{"formula": "Cu2IrHg", "sg": "P4/mmm", "case": "on the lattice of Cu2IrZn", "xc": "PET-OMAD-S (machine-learned potential)", "remark": "without LO-TO splitting", "ω_max(Γ) [cm^-1]": 270}